Computed values

Task: estimate the r²SCAN result for GeN (space group R-3m).
Answer: magnetic moment 0.00 μB per atom

Q: What does PBEsol give for NiNbN2 (space group R-3m, no. 166)?
A: The density is 6.25 g/cm³ and the states at Fermi level is 0.91 per eV per atom.

Task: estimate the r²SCAN result for W5N6 (space group P6_322, no. 182).
Answer: calculated band gap 0.00 eV

Q: What does r2SCAN+rVV10 give for ScSnSbS5 (space group P-1, no. 2)?
A: The magnetic moment is 0.00 μB per atom.

Q: What does r²SCAN give for NiNb2N4 (space group P1, no. 1)?
A: The magnetic moment is 0.00 μB per atom.

Task: estimate the r²SCAN result for the (201) surface of RbTiF4 (space group P4/nmm).
Answer: surface energy 0.42 J/m²

Q: What does r2SCAN+rVV10 give for CuHfSnO5 (space group P21/c)?
A: The magnetic moment is 0.00 μB per atom.

Task: estimate the r2SCAN+rVV10 result for Al2Sn2O5 (space group P2/c, no. 13).
Answer: volume 13.2 Å³ per atom

Task: estimate the r²SCAN result for Sr2TiSiO6 (space group P-1, no. 2).
Answer: density 3.92 g/cm³, energy above competing phases 90 meV/atom and cohesive energy 6.27 eV/atom

Q: What does r2SCAN+U give for In3WO6 (space group P-1)?
A: The largest atomic moment is 1.52 μB, the magnetisation is 0.00 T and the lead of parallel spins over the best other order is -73 meV per magnetic atom.

Q: What does r2SCAN+U give for Fe2GaCrO6 (space group R3, no. 146)?
A: The gain of a spin spiral over the lowest collinear order is 0.0 meV per magnetic atom, the share of a twist's cost that competing couplings take away is 0.00 %, the angle from collinear of the spiral's nearest spins that turn is 0.00 ° and the twist of the spin spiral is 0 ° per nm.

Q: What does r²SCAN give for ZnP2S6 (space group I-42d, no. 122)?
A: The shear modulus is 18 GPa and the Young's modulus is 43 GPa.

Task: estimate the r2SCAN+U result for AgCuF3 (space group P-1).
Answer: bulk modulus 79 GPa

Q: What does r²SCAN give for Sr3BiO5 (space group C2/c, no. 15)?
A: The density is 6.02 g/cm³, the energy above competing phases is 59 meV/atom and the cohesive energy is 4.82 eV/atom.

Q: What does r²SCAN give for the (112) surface of Mn3Al (space group I4/mmm, no. 139)?
A: The work function is 4.60 eV.

Task: estimate the r²SCAN result for PdSi6 (space group Cmcm, no. 63).
Answer: formation energy -0.12 eV per atom

Task: estimate the r²SCAN result for Pd2AuGaO5 (space group Amm2, no. 38).
Answer: density 8.02 g/cm³, energy above competing phases 57 meV/atom, cohesive energy 4.02 eV/atom and states at Fermi level 0.13 per eV per atom

Task: estimate the r²SCAN result for Ba3HfO5 (space group Aem2).
Answer: magnetic moment 0.00 μB per atom

Q: What does r²SCAN give for Ge2ON2 (space group Cc, no. 9)?
A: The bulk modulus is 91 GPa.

Q: What does r²SCAN give for Ba2NbMoO6 (space group Fm-3m, no. 225)?
A: The formation energy is -2.93 eV per atom.

Task: estimate the r²SCAN result for MgMn2C (space group P63/mmc).
Answer: formation energy 0.00 eV per atom

Task: estimate the r²SCAN result for GaGe3N5 (space group Pm, no. 6).
Answer: density 5.44 g/cm³, energy above competing phases 41 meV/atom and cohesive energy 4.50 eV/atom

Q: What does r²SCAN give for YPaZr2O8 (space group I-4, no. 82)?
A: The bulk modulus is 157 GPa.

Q: What does r²SCAN give for Mn4IrPd3 (space group I4mm, no. 107)?
A: The magnetic moment is 0.00 μB per atom.

Q: What does r2SCAN+rVV10 give for SnMoN2 (space group Pca2_1, no. 29)?
A: The energy above competing phases is 37 meV/atom and the states at Fermi level is 0.05 per eV per atom.

Task: estimate the HSE06 with spin-orbit coupling result for Pb2BiO6 (space group P-3, no. 147).
Answer: band gap by HSE06 with spin-orbit coupling 0.22 eV and inversion energy by HSE06 (negative if inverted) 1.22 eV

Q: What does r2SCAN+rVV10 give for NiMnS2 (space group P-6m2)?
A: The volume is 15.2 Å³ per atom.

Task: estimate the r²SCAN result for LaMoN3 (space group Pna2_1, no. 33).
Answer: volume 13.8 Å³ per atom

Q: What does r²SCAN give for SrCuAsF7 (space group P-1, no. 2)?
A: The volume is 20.1 Å³ per atom.

Q: What does r2SCAN+U+rVV10 give for TiIrF5 (space group P-1)?
A: The density is 6.39 g/cm³, the energy above competing phases is 85 meV/atom and the states at Fermi level is 0.23 per eV per atom.

Task: estimate the r2SCAN+rVV10 result for Mn2Zn3Sb4 (space group P-4m2, no. 115).
Answer: largest atomic moment 3.68 μB, magnetisation 0.00 T, size of the spin polarisation at Fermi level 0.00 % and lead of parallel spins over the best other order -8 meV per magnetic atom

Task: estimate the r²SCAN result for Ca2MnAl3 (space group P63/mmc).
Answer: density 2.85 g/cm³, energy above competing phases -21 meV/atom, cohesive energy 3.35 eV/atom and states at Fermi level 0.29 per eV per atom